First-principles data

rVV10 run on C10H10Cl2HgN6O2 (P-1) finished: calculated energy band gap = 2.2 eV
r²SCAN+D3(BJ) run on HfTaSnSe₆ (Cm) finished: mean atomic volume = 25 Å^3/atom